First-principles data

[r²SCAN+rVV10] As2SO6(001)/cubic GeTe(100) junction: work of separation W_sep = 0.237 J/m², shortest nearest-neighbour distance across the interface = 3.16 angstrom, interface dipole potential step ΔV = -0.137 eV
[r²SCAN+rVV10] Na2O(111)/GeSb2Te4(0001) junction: work of separation W_sep = 0.329 J/m², shortest nearest-neighbour distance across the interface = 3.08 angstrom, interface dipole potential step ΔV = -1.48 eV
[r²SCAN+rVV10] NiAl(110)/Al-terminated Ta2AlC(0001) interface: work of separation W_sep = 3.25 J/m², W_ad (capped at 2γ_metal) = 3.25 J/m², film–substrate separation = 2.20 angstrom
[r²SCAN+rVV10] Fm-3m NbN(100) on P63/mmc Ru(10-11), fit 3: work of separation W_sep = 3.67 J/m², shortest nearest-neighbour distance across the interface = 2.18 angstrom, junction contact potential = -2.07 eV
[r²SCAN+rVV10] Na(100)/Mg2PN3(100) junction (remark: this method failed a lab check: work of separation): work of separation W_sep = 0.591 J/m²
[r²SCAN+rVV10] Sc2Te3(001)/Sr2SnS4(100) junction, fit 2: work of separation W_sep = 0.693 J/m², shortest nearest-neighbour distance across the interface = 2.45 angstrom, interface dipole potential step ΔV = 1.18 eV
[r²SCAN+rVV10] YTaO4(11-1)/Ca4Bi2O(001) junction: work of separation W_sep = 0.681 J/m², shortest nearest-neighbour distance across the interface = 2.32 angstrom, interface dipole potential step ΔV = -0.112 eV
[r²SCAN+rVV10] Ir(111)/LaTe(100) junction: work of separation W_sep = 2.61 J/m², shortest nearest-neighbour distance across the interface = 2.72 angstrom, junction contact potential = 2.83 eV
[r²SCAN+rVV10] bcc W(111)/Th3N4(0001) junction (remark: this method failed a lab check: work of separation): work of separation W_sep = 2.54 J/m²
[r²SCAN+rVV10] R-3m RbTmS2(10-14) on P4mm BaTiO3(210): work of separation W_sep = 1.50 J/m², shortest nearest-neighbour distance across the interface = 2.21 angstrom, interface dipole potential step ΔV = -0.0519 eV
[r²SCAN+rVV10] Nb(100)/cubic TaN(100) junction, fit 2: work of separation W_sep = 3.81 J/m², shortest nearest-neighbour distance across the interface = 2.28 angstrom, junction contact potential = 0.629 eV
[r²SCAN+rVV10] ZnGa2Te4(100)/ZnAl2O4(100) junction: work of separation W_sep = 1.06 J/m², shortest nearest-neighbour distance across the interface = 1.90 angstrom, interface dipole potential step ΔV = 0.450 eV
[r²SCAN+rVV10] CaMg2Sb2(0001)/GaAs(111)A junction, fit 2: work of separation W_sep = 0.932 J/m², shortest nearest-neighbour distance across the interface = 2.73 angstrom, interface dipole potential step ΔV = -0.767 eV
[r²SCAN+rVV10] ZnGa2O4(110)/BaBiO3(10-1) junction: work of separation W_sep = 1.79 J/m², shortest nearest-neighbour distance across the interface = 1.88 angstrom, interface dipole potential step ΔV = 1.21 eV
[r²SCAN+rVV10] MgSc2S4(110)/CuGaS2(110) junction: work of separation W_sep = 0.646 J/m², shortest nearest-neighbour distance across the interface = 2.28 angstrom, interface dipole potential step ΔV = -0.700 eV
[r²SCAN+rVV10] Ra(110)/PdGe(111) junction: work of separation W_sep = 1.85 J/m², shortest nearest-neighbour distance across the interface = 2.86 angstrom, junction contact potential = -2.21 eV
[r²SCAN+rVV10] Ibam SiS2(010) on P4/nmm SrHBr(001): work of separation W_sep = 0.148 J/m², shortest nearest-neighbour distance across the interface = 3.46 angstrom, interface dipole potential step ΔV = -0.102 eV
[r²SCAN+rVV10] AcH2(111)/Ru(0001) junction: work of separation W_sep = 2.61 J/m², shortest nearest-neighbour distance across the interface = 1.77 angstrom, junction contact potential = -2.78 eV
[r²SCAN+rVV10] NaErS2(10-14)/CuInSe2(110) junction: work of separation W_sep = 0.567 J/m², shortest nearest-neighbour distance across the interface = 2.32 angstrom, interface dipole potential step ΔV = -1.17 eV
[r²SCAN+rVV10] NiMnSb(111)/Bi2O3(10-1) junction (remark: this method failed a lab check: work of separation): work of separation W_sep = 1.64 J/m²
[r²SCAN+rVV10] Fe(110)/Rb2Se(110) junction (remark: this method failed a lab check: work of separation): work of separation W_sep = 1.09 J/m²
[r²SCAN+rVV10] P42/nmc HfO2(100) on Fd-3m Ca2Ta2O7(110), fit 3: work of separation W_sep = 2.00 J/m², shortest nearest-neighbour distance across the interface = 1.94 angstrom, interface dipole potential step ΔV = -0.880 eV
[r²SCAN+rVV10] Pd(111)/ZrB2(0001) junction, fit 2: work of separation W_sep = 5.51 J/m², shortest nearest-neighbour distance across the interface = 2.50 angstrom, junction contact potential = 0.631 eV
[r²SCAN+rVV10] Mg3Nb6O11(01-12)/InGaSb2(001) [zincblende (100)] junction: work of separation W_sep = 1.19 J/m², shortest nearest-neighbour distance across the interface = 2.11 angstrom, interface dipole potential step ΔV = -1.07 eV